{"compound": "formation of [Ru(C6H5N3)(H2O)5]³⁺ from [Ru(H2O)6]³⁺ and C6H5N3 in water with loss of H2O", "system": "ligand, in any protonation state: benzotriazole", "method": "r2SCAN-D4/SMD//B3LYP-D4 with no outer waters", "remark": "the same calculation in ωB97M-V/SMD missed its lab check; the method's mean absolute error on like measurements is 8.8 log units", "lg K for complex formation at 25 °C": 8.3}
{"compound": "rutile TiO2 with 2 Al for Ti and 1 O vacancy in 8 formula units", "system": "lowest arrangement found, (100) film at +2% biaxial strain, space group P1", "method": "r2SCAN+rVV10", "remark": "not checked against measurements", "O contribution to the valence band maximum": 0.98, "Ti character of the CBM": 0.90, "O character of the CBM": 0.09}
{"compound": "clean (111) face of CoSi2 exposing a Si-Co-Si triple layer", "system": "reaction MoO2Cl2 → MoOCl2* + O*, supercell area of 1.10 nm²", "method": "RPBE//r2SCAN+rVV10", "remark": "not checked against measurements; other bonds change too", "energy of the adsorbed products relative to the separated reactants [eV]": -0.66}
{"compound": "surface reaction SiFCH3_ads → CH3_ads + SiF_ads at the Ni/Si-terminated (111) surface of NiSi", "method": "harmonic transition-state theory on RPBE//rev-vdW-DF2", "log10 of the forward rate constant in s⁻¹ at 200 °C": 0.0, "log10 of the forward rate constant in s⁻¹ at 300 °C": 2.1, "log10 of the forward rate constant in s⁻¹ at 400 °C": 3.6, "log10 of the site-normalized backward rate constant in s⁻¹ at unit coverages, 300 °C": -3.2}
{"compound": "N vacancy near the interface of Si3N4 on the polar faces of GaN", "system": "Si3N4/GaN interface #1 (Ga-polar, (0001)), 1.5 Å on the amorphous Si3N4 side, bonded to 1Ga+2Si", "method": "HSE06 hybrid DFT", "remark": "one site in one model; a metastable level; the defect moves or rebonds away from this site; this method missed its lab check", "optical (vertical) defect level for charge +1 → 0, referenced to the valence band edge of GaN [eV]": 3.69, "Franck-Condon relaxation energy in charge state 0 after the vertical transition from +1 [eV]": 1.11, "optical (vertical) defect level for charge 0 → +1, referenced to the valence band edge of GaN [eV]": 1.52, "Franck-Condon relaxation energy in charge state +1 after the vertical transition from 0 [eV]": 1.05, "offset ΔQ of the potential energy minima in the configuration coordinate diagram, +1/0 [amu^½ Å]": 4.3}
{"compound": "zinc blende Al0.75Sc0.25N with Ga on 25% of the cation sites", "system": "stress-free, one quasi-random Al24Sc12Ga12N48 cell", "method": "r2SCAN+rVV10", "Q_Bader(Al), mean [e]": 2.49, "Q_Bader(Sc), mean [e]": 1.87, "Q_Bader(Ga), mean [e]": 1.61, "Q_Bader(N), mean [e]": -2.11}
{"compound": "amorphous Ta2O5 with 4.7 OH per nm²", "system": "MoCl5 adsorbed on a full inhibitor layer of acetic acid (bound by AcOH + OH* → C2H3O2* + H2O; 3.9 per nm²), less one molecule per cell,, 1.27 nm² cell, gas at 10 Pa", "method": "transition-state theory on r2SCAN+rVV10", "remark": "not checked against measurements; one patch of a glass that a learned potential made; the slab has a lower form; with estimated vibrations", "log10 of the fractional coverage of physisorbed or chemisorbed intact molecules in equilibrium with the gas at 400 °C, not counting reactions": -0.4}
{"compound": "the reaction Co(tmeda)Cl2(g) + 1/2 SiH2I2(g) → Co(s) + tmeda(g) + 1/2 SiCl2(g) + 1/2 I2(g) + HCl(g)", "system": "tmeda: tetramethylethylenediamine", "method": "RPBE//rev-vdW-DF2", "remark": "this method missed its lab check, putting depositions too far uphill", "reaction energy from total electronic energies [eV]": 1.10, "ΔG at 200 °C with each gas at 1 bar [eV]": -0.01, "ΔG at 300 °C with each gas at 1 bar [eV]": -0.21, "ΔG at 400 °C with each gas at 1 bar [eV]": -0.41}
{"compound": "free-standing Hf0.5Zr0.5O2 slab (parent phase: tetragonal P42/nmc, orientation: (110), cation layers: 6)", "system": "indexed with a = 3.6 Å, b = 3.6 Å, c = 5.2 Å, alternating Hf/Zr layers, coverage of 1 HF per 26 Å² surface cell on each side", "method": "r2SCAN+rVV10", "remark": "not checked against measurements", "polymorph energy of the bulk from which the slab was cut, measured from the monoclinic (P21/c) bulk [meV per cation]": 94.9}
{"compound": "reaction Ni(CH2CHCH2)Cp(g) + 4 SiH3Cl(g) → NiSi2(s) + CpH(g) + CH3CHCH2(g) + 2 SiCl2(g) + 5 H2(g)", "method": "CCSD(T) with measured sublimation enthalpies and rev-vdW-DF2's formation energy of the solid", "ΔH_rxn(298 K) [eV]": 0.84}
{"compound": "β-gallium(III) oxide", "system": "Co_Ga defect, charge -1, spin 3/2, on the Ga site with 6 O at a mean 2.00 Å, about Cs symmetry, nucleus: Co with 6 O at 2.00 to 2.18 Å, part of the defect and with the most spin", "method": "PBEsol on HSE06 geometries", "net spin within the atom's Voronoi cell [electrons]": 2.618}
{"compound": "amorphous oxide with a metal composition of In:Ga:Zn = 2:1:1", "system": "O atom (bonded to 1 In, 2 Ga and 1 Zn; 3.93 Å from the defect) at interstitial H (charge -1; as a hydroxyl; nearest metals Ga at 2.4 Å, In at 2.7 Å, In at 2.9 Å, Zn at 2.9 Å and In at 3.1 Å)", "method": "LAK on r2SCAN geometries", "remark": "such values missed their lab check; a learned potential made the glass; the structure isn't a minimum in HSE06; it may ionize in a larger cell; metals trap two of the electrons, and in HSE06 such forms are almost never as stable as charge +1; includes a lasting rearrangement of the glass; the sign means little, as η is near 1", "C_Q(¹⁷O) [MHz]": -4.17}
{"compound": "substitutional Hf at a site 4.4 Å below the Mo(110) surface", "method": "RPBE on rescaled rev-vdW-DF2 geometries", "remark": "the same calculation in rev-vdW-DF2 missed its lab check on pure metals", "Hf_Mo defect formation energy with chemical potentials from solid Hf and solid Mo [eV]": -0.42}
{"compound": "carbon-doped oxide (SiCOH) with two CH3 for every three Si (amorphous Si27C18O45H54 model)", "system": "one H2O molecule, passing through one cell's bottleneck ring (7 Si, 7 O), centered 2.22 Å from the nearest glass atom before insertion, nearest contact H···H = 1.95 Å", "method": "transition-state theory on r2SCAN+rVV10", "remark": "not checked against measurements; the glass is a bond-switching model; a lower path may be missing; uncertain by an order of magnitude or more; a real film may be far more permeable", "decadic logarithm of the gas permeability coefficient in mol·m⁻¹·s⁻¹·Pa⁻¹ for that cell at infinite dilution and 200 °C": -16.1, "decadic logarithm of the gas permeability coefficient in mol·m⁻¹·s⁻¹·Pa⁻¹ for that cell at infinite dilution and 400 °C": -15.7}
{"compound": "SiO2/4H-SiC (polar faces)", "system": "O atom (bonded to 1 H at 0.97 Å and 1 Si at 1.65 Å with an angle of 112°; bonded to the added H; 3.1 Å into the amorphous SiO2 from the interface at the Si face (0001) of 4H-SiC) at interstitial H (charge +1; 3.8 Å into the amorphous SiO2 from the interface at the Si face (0001) of 4H-SiC) in a stack", "method": "r2SCAN ΔSCF on HSE06 geometries", "remark": "atoms' shifts narrowly missed their lab check; one small model of the interface; a bond of the stack has broken", "XPS binding-energy shift of O 1s from the same atom's defect-free value [eV]": 1.96}
{"compound": "gaseous Cu(hfac)2", "system": "hfac: hexafluoroacetylacetonato", "method": "PBE0-D3(BJ)", "dipole moment [D]": 0.00, "E(HOMO) [eV]": -8.12, "computed H-L gap [eV]": 4.75, "zero-point vibrational energy (ZPVE) [kJ mol⁻¹]": 356.3, "absolute entropy at 298 K (standard state) [J/(mol K)]": 715, "harmonic frequency of the strongest IR band [1/cm]": 1241}
{"compound": "amorphous oxide with a metal composition of In:Ga:Zn = 1:3:2", "system": "O atom (bonded to 2 Ga and 1 Zn; 3.17 Å from the defect) at interstitial H (charge +1; as a hydroxyl; nearest metals Zn at 2.4 Å, Ga at 2.4 Å, In at 2.7 Å, Zn at 3.1 Å and In at 3.1 Å)", "method": "LAK on r2SCAN geometries", "remark": "such values missed their lab check; a learned potential made the glass", "C_Q(¹⁷O) [MHz]": 4.78}
{"compound": "zinc-blende cadmium telluride", "system": "Cu_Cd defect, using elemental reference phases for the atomic chemical potentials", "method": "r2SCAN+rVV10 with HSE06 band edges", "remark": "not checked against measurements", "energy of defect formation with the Fermi level at the gap centre [eV]": 1.27, "energetically most favorable charge state, Fermi level halfway between VBM and CBM [e]": -1}
{"compound": "MoOI4 adsorbed on the (110) facet of Mo3Si with Si as the terminating layer", "method": "RPBE//rev-vdW-DF2", "remark": "the same calculation in rev-vdW-DF2 missed its lab check on binding energies", "ΔG of adsorption at 200 °C and a pressure of 10 Pa, harmonic adsorbate model [eV]": -0.69, "ΔG of adsorption at 300 °C and a pressure of 10 Pa, harmonic adsorbate model [eV]": -0.39, "ΔG of adsorption at 400 °C and a pressure of 10 Pa, harmonic adsorbate model [eV]": -0.09}
{"compound": "otherwise H-terminated Si(110)", "system": "reaction PH3(g) → PH2* + H* (dissociative adsorption; PH2 goes to the Si atom and H to the Ge atom) at two bonded surface atoms (bare Si and bare Ge), surface supercell of 1.25 nm²", "method": "RPBE//r2SCAN+rVV10", "remark": "not checked against measurements", "adsorption energy before reaction (negative if bound) [eV]": -0.43, "overall reaction energy, from the separated reactants to the product [eV]": -1.22}
{"compound": "diamond cubic silicon", "space_group": "Fd-3m", "system": "Re_i defect, charge -1, spin 1, about Td symmetry, nucleus: Si with 4 Si at 2.35 to 2.36 Å, 5.94 Å from the atom with the most spin, mean of 12 alike", "method": "DD-PBE0 on HSE06 geometries", "remark": "sensitive to the k-mesh", "net spin within the atom's Voronoi cell [electrons]": 0.013}
{"compound": "clean amorphous InGaZnO4 surface", "system": "C atom (in C6H18N3Ti; bonded to 3 H and N; one of 6 alike) of reacted Ti(NMe2)4 (split into C6H18N3Ti (on O and Zn) and C2H6N (on Ga)), coverage 0.86 × 10¹⁴ cm⁻²", "method": "HSE06 ΔSCF on r2SCAN+rVV10 geometries", "remark": "not checked against measurements; one small patch, and a learned potential made the glass; other products may be lower", "shift in carbon 1s binding energy from that of carbon bonded to 3 H and N in gaseous tetrakis(dimethylamino)titanium [eV]": 1.02}
{"compound": "O interstitial in an amorphous In-Ga mixed oxide (In:Ga = 1:5 by moles of metal)", "system": "charge 0, as a peroxide ion, with O bonded to Ga at 1.88 Å, In at 2.13 Å, and O bonded to Ga at 1.96 Å, Ga at 1.98 Å", "method": "r2SCAN meta-GGA", "remark": "a learned potential made the glass", "O–O bond length [Å]": 1.448, "ω_max of the defect (harmonic, host fixed) [1/cm]": 944, "average Bader effective charge of the O in question [e]": -0.70}
{"compound": "removal of one neutral fluorine atom from C2F3Cl⁺ in vacuum to leave CFClCF⁺", "system": "parent molecule: chlorotrifluoroethylene", "method": "ωB97M-V//ωB97X-D3(BJ)", "remark": "not checked against measurements; a ground state's spin is unsure", "fragmentation energy at 0 K [eV]": 5.59}
{"compound": "zinc-blende CdS", "space_group": "F-43m", "system": "P on S's site", "method": "r2SCAN meta-GGA", "phosphorus Bader net charge at a total defect charge of +2 [e]": -0.07, "phosphorus Bader net charge at a total defect charge of +1 [e]": -0.36, "phosphorus Bader net charge at a total defect charge of -1 [e]": -0.87}
{"compound": "stepped H-terminated 4H-SiC(0001) surface with bilayer-high steps", "system": "reaction CH4(g) + H* → CH3* + H2(g) (exchange with a surface group; the two bonds swap partners) at a surface C atom at a step's edge, surface supercell of 2.62 nm²", "method": "r2SCAN+rVV10", "zero-point vibrational energy (ZPVE) correction to the adsorption energy of the reactant before it reacts [eV]": 0.03, "ZPE(separated products) − ZPE(separated reactants) [eV]": -0.18}
{"compound": "the reaction OH* → H* + O* on Al-terminated θ-CuAl2(001)", "method": "harmonic transition-state theory on optB88-vdW//rev-vdW-DF2", "remark": "the same calculation in rev-vdW-DF2 missed its lab check on barriers", "log10 of the forward rate constant in s⁻¹ at 200 °C": 7.1, "log10 of the forward rate constant in s⁻¹ at 300 °C": 8.1, "log10 of the forward rate constant in s⁻¹ at 400 °C": 8.8, "log10 of the site-normalized backward rate constant in s⁻¹ at unit coverages, 300 °C": -0.4}
{"compound": "Pb-substituted SiGe (F-43m, 3.12% Pb occupancy on the Si site, 7.3×10²⁰ cm⁻³)", "system": "chemically ordered alloy, periodic neutral impurities, r2SCAN lattice of the undoped host, spin-orbit coupling neglected", "method": "HSE06 on r2SCAN geometries", "remark": "not checked against measurements", "conduction valley offset ΔEL from the band edge (undoped host) [eV]": 0.427, "change from undoped to doped in the band-edge-referenced energy of the L conduction valley [eV]": 0.007}
{"compound": "N/IrAl(110), CsCl-type substrate, one adsorbed N atom per cell", "system": "surface area per cell: 101 Å²", "method": "r2SCAN + Boltzmann transport", "remark": "this method missed its lab check on pure metals; a wider cell would probably scatter more", "non-specularity 1 − p of electron scattering (0 if specular)": 0.335, "current-direction-averaged slope of film resistivity versus inverse thickness per surface, thick-film limit [μΩ cm nm]": 14.56, "resistivity size-effect coefficient per surface, Δρ × t, thick-film limit, transport along [001] [μΩ cm nm]": 6.00, "resistivity size-effect coefficient per surface, Δρ × t, thick-film limit, transport along [1-10] [μΩ cm nm]": 22.86, "diffuse scattering cross section per defect [Å²]": 8.8, "defect-induced increase in the resistivity-thickness product, scaled to a defect density of 1 nm⁻² [μΩ cm nm]": 3.82}
{"compound": "Si40C44H60 model of a-SiC:H at 42 at% H", "system": "one Kr atom, at the migration bottleneck of one glass model, centred 1.53 Å from the nearest atom before gas insertion, tightest contact 2.46 Å from guest Kr to host H", "method": "r2SCAN+rVV10", "remark": "the glass is a bond-switching model", "distance covered in the barrier-crossing hop [Å]": 7.2, "largest net atomic displacement in the glass network on barrier crossing [Å]": 1.8, "saddle-point energy of that single hop relative to its higher-energy endpoint (lower-precision settings) [eV]": 1.55, "ΔE‡ for that one hop from the deeper to the shallower site (coarser settings) [eV]": 1.74}
{"compound": "a 4-layer stack of H-MoTe2 in AbA CaC AcA CaC stacking", "system": "sites lettered from the bottom, anions in capitals", "method": "r2SCAN+rVV10", "remark": "not checked against measurements", "binding energy per interface between layers [meV Å⁻²]": 22.33, "electrostatic potential jump from the vacuum below to the vacuum above [mV]": 51.7, "2D electric polarization along the upward surface normal [pC/m]": 0.458}
{"compound": "interstitial O at the (211) twin boundary in C11b WSi2", "system": "one solute atom per 0.85 nm²", "method": "RPBE", "remark": "not checked against measurements", "change in ideal work of separation per segregant atom, Rice-Wang thermodynamic model, segregant at its most favourable site on either fracture surface (negative if embrittling) [eV]": -3.27}